Calculated properties

When the gas-phase addition MoO2Cl2 + H2O → MoO(OH)2Cl2 is calculated with ωB97X-D3(BJ), the ΔS‡ (298 K, 1 bar, singlet path, vs. separated reactants) is -152.1 J/(mol K) and the ZPVE term in the enthalpy barrier for the singlet channel with respect to infinitely separated reactants is -0.4 kJ mol⁻¹. We ran ωB97X-D3(BJ) on the gas-phase addition MoO2(acac)2 + H2O → MoO(acac)2(OH)2 (acac: acetylacetonate) and found that its ΔS‡ (298 K, 1 bar, singlet path, vs. separated reactants) is -163.9 J/(mol K) and its ZPVE term in the enthalpy barrier for the singlet channel with respect to infinitely separated reactants is 0.7 kJ mol⁻¹. When the gas-phase silylation NbF5 + Si2Cl6 → Nb(SiCl3)F4 + SiCl3F is calculated with ωB97X-D3(BJ), the ΔS‡ (298 K, 1 bar, singlet path, vs. separated reactants) is -189.4 J/(mol K) and the ZPVE term in the enthalpy barrier for the singlet channel with respect to infinitely separated reactants is 3.4 kJ mol⁻¹. When the abstraction reaction SiH3N(CH3)2 + CH3 → SiH2N(CH3)2 + CH4 in the gas phase is calculated with ωB97X-D3(BJ), the activation entropy at 298 K and 1 bar relative to the separated reactants on the doublet surface is -118.1 J/(mol K) and the change in zero-point energy on going from the free reactants to the doublet transition state is 0.4 kJ mol⁻¹. We ran ωB97X-D3(BJ) on the gas-phase protolysis Si(CH3)3(N(CH3)2) + HCOOH → Si(CH3)2(N(CH3)2)(OCHO) + CH4 and found that its ΔS‡ (298 K, 1 bar, singlet path, vs. separated reactants) is -195.7 J/(mol K) and its ZPVE term in the enthalpy barrier for the singlet channel with respect to infinitely separated reactants is -1.5 kJ mol⁻¹. When the gas-phase reaction SiCl(CH3)3 + Si(OH)3(Si(OH)3) → Si(CH3)3(Si(OH)3) + SiCl(OH)3 (second reactant: a molecular model of an oxygen vacancy, which is an Si-Si bond; surface modeled: silica) is calculated with ωB97X-D3(BJ) (remark: another of the model's groups binds in the highest saddle, which may lie too low), the ΔS‡ (298 K, 1 bar, singlet path, vs. separated reactants) is -220.8 J/(mol K) and the ZPVE term in the enthalpy barrier for the singlet channel with respect to infinitely separated reactants is 12.9 kJ mol⁻¹. When the gas-phase abstraction MoH2Cp2 + CH3 → MoHCp2 + CH4 is calculated with ωB97X-D3(BJ), the activation entropy at 298 K and 1 bar relative to the separated reactants on the doublet surface is -113.8 J/(mol K) and the change in zero-point energy on going from the free reactants to the doublet transition state is 3.4 kJ mol⁻¹. When the reaction of NbCl5 with HI to form NbCl4I and HCl in the gas phase is calculated with ωB97X-D3(BJ), the ΔS‡ (298 K, 1 bar, singlet path, vs. separated reactants) is -141.8 J/(mol K) and the ZPVE term in the enthalpy barrier for the singlet channel with respect to infinitely separated reactants is -2.6 kJ mol⁻¹. When the gas-phase reaction MoCp2 + Si(NH2)4 → MoH(NHSi(NH2)3)Cp2 (second reactant: a molecular model of an amino group; surface modeled: silicon nitride) is calculated with ωB97X-D3(BJ), the ΔS‡ for the triplet channel referenced to the isolated reactants (T = 298 K, p = 1 bar) is -152.7 J/(mol K) and the ZPE correction to ΔH‡ (triplet surface, relative to separated reactants) is -7.1 kJ mol⁻¹. We ran ωB97X-D3(BJ) on the gas-phase reaction HfCp2Cl2 + SiH(NH2)3 → HfHCp2Cl + SiCl(NH2)3 (second reactant: a molecular model of a hydride on nitride; surface modeled: silicon nitride) and found that its ΔS‡ (298 K, 1 bar, singlet path, vs. separated reactants) is -203.0 J/(mol K) and its ZPVE term in the enthalpy barrier for the singlet channel with respect to infinitely separated reactants is 4.2 kJ mol⁻¹. We ran ωB97X-D3(BJ) on the gas-phase protolysis WH2Cp2 + HI → WHCp2I + H2 and found that its ΔS‡ (298 K, 1 bar, singlet path, vs. separated reactants) is -135.6 J/(mol K) and its ZPVE term in the enthalpy barrier for the singlet channel with respect to infinitely separated reactants is 4.8 kJ mol⁻¹. When the gas-phase abstraction Rh(EtCp)(chd) + H → Rh(cyclo[C(CH2CH2)CHCHCHCH])(chd) + H2 (chd: 1,3-cyclohexadiene) is calculated with ωB97X-D3(BJ), the activation entropy at 298 K and 1 bar relative to the separated reactants on the doublet surface is -95.9 J/(mol K) and the change in zero-point energy on going from the free reactants to the doublet transition state is -6.6 kJ mol⁻¹. When the gas-phase reaction Hf(N(CH3)2)3Cp + Si(NH2)4 → Hf(NHSi(NH2)3)(N(CH3)2)2Cp + HN(CH3)2 (second reactant: a molecular model of an amino group; surface modeled: silicon nitride) is calculated with ωB97X-D3(BJ) (remark: another of the model's groups binds in the highest saddle, which may lie too low), the ΔS‡ (298 K, 1 bar, singlet path, vs. separated reactants) is -229.3 J/(mol K) and the ZPVE term in the enthalpy barrier for the singlet channel with respect to infinitely separated reactants is 2.0 kJ mol⁻¹. When the silyl-transfer reaction SiH2Cl2 + SiHCl3 → SiH2ClSiCl3 + HCl in the gas phase is calculated with ωB97X-D3(BJ), the ΔS‡ (298 K, 1 bar, singlet path, vs. separated reactants) is -160.1 J/(mol K) and the ZPVE term in the enthalpy barrier for the singlet channel with respect to infinitely separated reactants is -5.6 kJ mol⁻¹. When the gas-phase reaction Hf(CH3O)3Cp + Si(OH)(CH3)(OSiH3)2 → Hf(OSi(CH3)(OSiH3)2)(CH3O)3 + CpH (second reactant: a molecular model of a silanol beside a methyl; surface modeled: a low-k organosilicate) is calculated with ωB97X-D3(BJ) (remark: another of the model's groups binds in the highest saddle, which may lie too low), the ΔS‡ (298 K, 1 bar, singlet path, vs. separated reactants) is -254.4 J/(mol K) and the ZPVE term in the enthalpy barrier for the singlet channel with respect to infinitely separated reactants is -4.0 kJ mol⁻¹. When the oxidative addition RhCl(CO)(g) + CH3OH(g) → RhH(CH3O)Cl(CO)(g) is calculated with ωB97X-D3(BJ), the ΔS‡ (298 K, 1 bar, singlet path, vs. separated reactants) is -162.5 J/(mol K) and the ZPVE term in the enthalpy barrier for the singlet channel with respect to infinitely separated reactants is -6.5 kJ mol⁻¹. We ran ωB97X-D3(BJ) on the gas-phase oxidative addition RhCp + CH3OH → RhH(CH3O)Cp and found that its ΔS‡ (298 K, 1 bar, singlet path, vs. separated reactants) is -172.3 J/(mol K) and its ZPVE term in the enthalpy barrier for the singlet channel with respect to infinitely separated reactants is -6.9 kJ mol⁻¹. When the oxidative addition Co(CO)3(g) + NH3(g) → CoH(NH2)(CO)3(g) is calculated with ωB97X-D3(BJ), the activation entropy at 298 K and 1 bar relative to the separated reactants on the doublet surface is -132.7 J/(mol K) and the change in zero-point energy on going from the free reactants to the doublet transition state is -3.9 kJ mol⁻¹. We ran ωB97X-D3(BJ) on the gas-phase oxidative addition MoHCp(CO)2 + NH3 → MoH2(NH2)Cp(CO)2 and found that its ΔS‡ (298 K, 1 bar, singlet path, vs. separated reactants) is -155.5 J/(mol K) and its ZPVE term in the enthalpy barrier for the singlet channel with respect to infinitely separated reactants is -2.6 kJ mol⁻¹. We ran ωB97X-D3(BJ) on the reaction of Rh(CH2CHCH2)3 with N2H4 to form Rh(CH2CHCH2)2(NH2NH) and CH3CHCH2 in the gas phase and found that its ΔS‡ (298 K, 1 bar, singlet path, vs. separated reactants) is -179.6 J/(mol K) and its ZPVE term in the enthalpy barrier for the singlet channel with respect to infinitely separated reactants is -6.1 kJ mol⁻¹. We ran ωB97X-D3(BJ) on the gas-phase protolysis Rh(acac)3 + HCl → Rh(acac)2Cl + Hacac (Hacac: acetylacetone (enol), acac: acetylacetonate) and found that its ΔS‡ (298 K, 1 bar, singlet path, vs. separated reactants) is -138.4 J/(mol K) and its ZPVE term in the enthalpy barrier for the singlet channel with respect to infinitely separated reactants is 8.9 kJ mol⁻¹. When the gas-phase ligand exchange Si(CH3)3(N(CH3)2) + SiH2Cl2 → SiCl(CH3)3 + SiH2ClN(CH3)2 is calculated with ωB97X-D3(BJ), the ΔS‡ (298 K, 1 bar, singlet path, vs. separated reactants) is -219.6 J/(mol K) and the ZPVE term in the enthalpy barrier for the singlet channel with respect to infinitely separated reactants is 14.2 kJ mol⁻¹. We ran ωB97X-D3(BJ) on the silyl-transfer reaction AlCl3 + Si2H6 → Al(SiH3)Cl2 + SiH3Cl in the gas phase and found that its ΔS‡ (298 K, 1 bar, singlet path, vs. separated reactants) is -156.5 J/(mol K) and its ZPVE term in the enthalpy barrier for the singlet channel with respect to infinitely separated reactants is 6.4 kJ mol⁻¹. When the gas-phase protolysis Mo(N(CH3)2)4 + CH3OH → Mo(N(CH3)2)3(CH3O) + HN(CH3)2 is calculated with ωB97X-D3(BJ), the ΔS‡ (298 K, 1 bar, singlet path, vs. separated reactants) is -172.2 J/(mol K) and the ZPVE term in the enthalpy barrier for the singlet channel with respect to infinitely separated reactants is -0.8 kJ mol⁻¹. We ran ωB97X-D3(BJ) on the gas-phase reaction Ru(C2H5)Cp(CO)2 + Si(NH2)4 → Ru(NHSi(NH2)3)Cp(CO)2 + C2H6 (second reactant: a molecular model of an amino group; surface modeled: silicon nitride) (remark: another of the model's groups binds in the highest saddle, which may lie too low) and found that its ΔS‡ (298 K, 1 bar, singlet path, vs. separated reactants) is -192.5 J/(mol K) and its ZPVE term in the enthalpy barrier for the singlet channel with respect to infinitely separated reactants is -6.5 kJ mol⁻¹. We ran ωB97X-D3(BJ) on the gas-phase protolysis Cu(acac)2 + HCOOH → Cu(HCOO)(acac) + Hacac (Hacac: acetylacetone (enol), acac: acetylacetonate) and found that its activation entropy at 298 K and 1 bar relative to the separated reactants on the doublet surface is -168.1 J/(mol K) and its change in zero-point energy on going from the free reactants to the doublet transition state is 2.6 kJ mol⁻¹. When the gas-phase oxidative addition Ru(PhEt) + CH3OH → RuH(CH3O)(PhEt) (PhEt: ethylbenzene) is calculated with ωB97X-D3(BJ) (ωB97X-V for some structures), the ΔS‡ for the triplet channel referenced to the isolated reactants (T = 298 K, p = 1 bar) is -154.6 J/(mol K) and the ZPE correction to ΔH‡ (triplet surface, relative to separated reactants) is -9.0 kJ mol⁻¹. When the abstraction reaction GeCl4 + SiH3 → GeCl3 + SiH3Cl in the gas phase is calculated with ωB97X-D3(BJ), the activation entropy at 298 K and 1 bar relative to the separated reactants on the doublet surface is -112.4 J/(mol K) and the change in zero-point energy on going from the free reactants to the doublet transition state is 2.3 kJ mol⁻¹. When the gas-phase ligand exchange Al(CH3CH(CH3)O)(CH3)2 + SiH3N(CH3)2 → Al(CH3CH(CH3)O)(N(CH3)2)(CH3) + SiH3CH3 is calculated with ωB97X-D3(BJ), the ΔS‡ (298 K, 1 bar, singlet path, vs. separated reactants) is -237.3 J/(mol K) and the ZPVE term in the enthalpy barrier for the singlet channel with respect to infinitely separated reactants is 11.8 kJ mol⁻¹. We ran ωB97X-D3(BJ) on the gas-phase reaction CH3C(O)OH + cyclo[OSiH2OSiH2OSiH2] → CH3C(O)OSiH2OSiH2OSiH2OH (second reactant: a molecular model of a siloxane ring of three Si; surface modeled: silica) and found that its ΔS‡ (298 K, 1 bar, singlet path, vs. separated reactants) is -175.5 J/(mol K) and its ZPVE term in the enthalpy barrier for the singlet channel with respect to infinitely separated reactants is 1.6 kJ mol⁻¹. We ran ωB97X-D3(BJ) on the gas-phase protolysis Cu(iPr-amd) + N2H4 → Cu(NH2NH) + HiPr-amd (HiPr-amd: N,N'-diisopropylacetamidine, iPr-amd: N,N'-diisopropylacetamidinate) and found that its ΔS‡ (298 K, 1 bar, singlet path, vs. separated reactants) is -180.2 J/(mol K) and its ZPVE term in the enthalpy barrier for the singlet channel with respect to infinitely separated reactants is -3.7 kJ mol⁻¹. We ran ωB97X-D3(BJ) on the silyl-transfer reaction NbCl5 + SiH4 → Nb(SiH3)Cl4 + HCl in the gas phase and found that its ΔS‡ (298 K, 1 bar, singlet path, vs. separated reactants) is -137.5 J/(mol K) and its ZPVE term in the enthalpy barrier for the singlet channel with respect to infinitely separated reactants is -1.0 kJ mol⁻¹.